compound & space group & theory & result \\
\hline
Ta-Ni-Zn compound TaNi4Zn5 & P4/mmm & r2SCAN meta-GGA & average Ta Bader charge 0.56 e; average Ni Bader charge -0.24 e; average Zn Bader charge 0.08 e \\
AgTeO4 & P21/c & r2SCAN meta-GGA & average Ag Bader charge 1.12 e; average Te Bader charge 3.42 e; average O Bader charge -1.14 e \\
C23H24Cl2CoN5O2P & P1 & r2SCAN+rVV10 & average N Bader charge -1.21 e; average H Bader charge 0.10 e; average Co Bader charge 1.30 e; average C Bader charge 0.14 e; average P Bader charge 3.39 e; average O Bader charge -1.38 e \\
Sc-Zr-Pt compound ScZr2Pt9 & P4/mmm & r2SCAN meta-GGA & average Sc Bader charge 1.73 e; average Zr Bader charge 1.96 e; average Pt Bader charge -0.63 e \\